| formula | space group | case | functional | result |
|---|---|---|---|---|
| Ti20Si5B32 | P-62m | - | DFT (r2SCAN) | bulk modulus 228 GPa |
| ErCoSi | Pnma | - | DFT (r2SCAN) | density 8.69 g/cm³; states at Fermi level 0.65 per eV per atom |
| CaBiO2Cl | P21/m | - | r2SCAN+rVV10 | volume 18 Å³ per atom |
| YPd4Cu6Au2 | Immm | (101) surface | DFT (r2SCAN) | surface energy 1.5 J/m² |
| Ta2As | P4/nmm | - | DFT (r2SCAN) | magnetic moment 0.0 μB per atom |
| KBa3CuTe4 | R3m | - | DFT (r2SCAN) | density 4.80 g/cm³; energy above competing phases 50 meV/atom; cohesive energy 3.81 eV/atom |
| CuAlO2 | Pna21 | - | hybrid DFT (HSE06) | theoretical least direct gap 2.15 eV |
| KHgB2CN | Cm | - | r2SCAN+rVV10 | bulk modulus 46 GPa |